CH2CH2OH adsorbed on Ir(111) precovered with 7.8 CO per nm², 1.03 nm² cell by rev-vdW-DF2 (remark: the layer rearranges into a higher form than its reference, and a lower one may exist) → shortest C-Ir distance (adsorbate C, surface Ir) 2.14 Å, shortest O-Ir distance (adsorbate O, surface Ir) 2.26 Å, d(C–H) in the adsorbate 1.10 Å, d(C–C) in the adsorbate 1.50 Å, d(C–O) in the adsorbate 1.46 Å, d(O–H) in the adsorbate 0.98 Å